Calculated properties

| crystal | symmetry | method | result |
|---|---|---|---|
| BaFeLaNbO₆ | I-4 | r²SCAN+U | energy separation to the next valence band of the same spin 1.16 eV |
| Ba2Sr2Bi2Se | I4/mmm | r²SCAN+rVV10 shifted to the HSE06 gap | refractive index at 589 nm (E ⊥ c) 3.57; refractive index n_c at 589 nm 3.81 |
| Hf₂NiP₂ (hafnium nickel phosphide) | P6₃/mmc | r2SCAN meta-GGA | Hf 5d orbital occupancy per atom 3.2; occupied Hf 5d band center relative to the Fermi level -3.71 eV; Ni 3d orbital occupancy per atom 8.8; occupied Ni 3d band center relative to the Fermi level -2.91 eV; P 3p orbital occupancy per atom 3.8; occupied P 3p band center relative to the Fermi level -5.01 eV |
| Ag-Ga-Al compound Ag₃Ga₂Al | Pmmn | r2SCAN meta-GGA | minimum Ag–Al interatomic distance 2.76 Å; minimum Ag–Ga interatomic distance 2.76 Å |
| Ac2Mg6Si3 | P-62m | r2SCAN meta-GGA | resistivity × MFP, worst axis 122 ×10⁻¹⁶ Ω m² |
| Sc-Ag-Al compound ScAgAl | P-6m2 | r2SCAN meta-GGA | logarithmic volume derivative of the magnetic moment -1.28; bulk modulus 87.9 GPa |
| BiCrO₄ (bismuth chromium oxide) | P2/c | HSE06 hybrid DFT | magnitude of the largest Cr magnetic moment within atomic spheres 1.53 μB |
| NiFeSe₄ (nickel iron selenide) | P2₁/c | r2SCAN meta-GGA | net magnetic moment μ 0.00 μB/atom |